Simulation summary

When a (112̄0)-oriented surface of ZrMoN₂ (P6̄m2) (6.0 Å thick layer) is calculated with PBEsol, the mean distance to the nearest neighbour is 2.063 Å, the distance between the film's outermost nuclei is 4.599 Å and the shortest distance between two atoms is 1.988 Å.
When β-Y₂Si₂O₇ is calculated with r²SCAN+rVV10, the theoretical band gap is 5.37 eV.
We ran PBE on GaAl₃PAs₃ (R3m) and found that its lattice constant a is 4.015 Å, its lattice constant c is 39.33 Å, its density is 3.686 g/cm³, its mean distance to the nearest neighbour is 2.444 Å and its shortest distance between two atoms is 2.389 Å.
When the (11-20) surface of θ-TaN (P-6m2) (4.4 Å film) is calculated with MACE-MPA-0 (machine-learned potential), the surface energy is 2.71 J/m².
When neutral Zn_Mg in MgZn₃O₄ (Pm3̄m) (supercell size: 32 atoms, reference: pure elements) is calculated with PBE+D4, the formation energy is 2.69 eV.
When Cu_Pt in tetragonal PtO (substitution level 1/16) is calculated with SevenNet-0 (machine-learned potential), the substitution energy is -1.15 eV.
We ran PBE+D3(BJ) on K₂AuP (Cmcm) and found that its formation energy is -0.50 eV per atom.
When a (010)-oriented surface of GaAl₄AsSb₄ (P1) (6.5 Å thick layer) is calculated with r2SCAN, the ionization energy is 5.19 eV.
We ran r2SCAN on the (100) surface of monoclinic AlNbO4 (C2/m) (11.6 Å film) and found that its theoretical smallest direct gap is 3.835 eV.
We ran PBE on a (010)-oriented surface of InGaAlAs₃ (Imm2) (4.2 Å thick layer) and found that its ionization energy is 5.22 eV.
When Co substituting for Zn in Zn2C (Pnnm) (1 in 16) is calculated with PBEsol, the lattice constant a is 4.713 Å, the lattice constant b is 4.713 Å, the lattice constant c is 3.253 Å, the mean distance from the doped site to its 3 nearest neighbours is 1.905 Å and the change in volume per atom is -1.780 %.
We ran GFN1-xTB (tight binding) on Bi₄Te₃Se₃ (R3̄m) (remark: doubtful: the cell and its end members may not have kept one structure) and found that its energy of mixing from Bi2Te3 and Bi2Se3 in the R-3m structure is -0.729 meV/atom.